DFT results

bismuth telluride chloride (P63mc), 2D sheet, 3 layers thick by PBE+D3(BJ) (remark: doubtful) → ionization energy 6.85 eV
zinc-blende aluminium phosphide(110) surface (F-43m), 3.9-Å-thick slab by r2SCAN0 → ionization energy 7.10 eV
GeSi3O8(100) surface (Cmmm), 9.1-Å-thick slab by HSE06@PBE → ionization energy 9.15 eV
germanium oxide, (101) thin film, t ≈ 7 Å, outermost O atoms replaced with Se by DFT (PBEsol) → ionization energy 5.24 eV
HfSSe (P21/m), sheet, 1 layer by r2SCAN+rVV10 → ionization energy 6.12 eV
HfSn2S6, 2D sheet by DFT (r2SCAN) → ionization energy 7.22 eV
SnGeO4(010) surface (Cmmm), 10.0-Å-thick slab by DFT (PBE) → ionization energy 7.16 eV
NaBiS2 (R-3m), (11-20) surface, 12.2 Å film by rSCAN → ionization energy 5.03 eV
GeSi2 (P3m1), (11-20) surface, 5.8 Å film, hydrogen-capped by DFT (PBE) → ionization energy 4.77 eV
WSSe (P-3m1), sheet, 4 layers by rev-vdW-DF2 → ionization energy 4.75 eV
MgHgSeTe(11-20) surface (R3m), 4.4-Å-thick slab by DFT (PBE) → ionization energy 5.59 eV
Ga5P4As(11-20) surface (R3m), 5.8-Å-thick slab by PBE+D3 → ionization energy 5.23 eV
GeBi2Te4 (R-3m), 2D sheet, 1 ML by hybrid DFT (HSE06) → ionization energy 5.52 eV
Hg2P3Cl(001) surface (C2/c), 11.2-Å-thick slab by PBE+D3 → ionization energy 5.12 eV
wurtzite zinc(II) selenide(10-10) surface, 10.5-Å-thick slab by HSE06@PBE → ionization energy 6.37 eV; vs experiment: ZnSe (phase not stated): ionisation energy = 6.82 eV (photothreshold)
AgLiS(100) surface (Cmcm), 6.8-Å-thick slab by DFT (LDA) → ionization energy 5.17 eV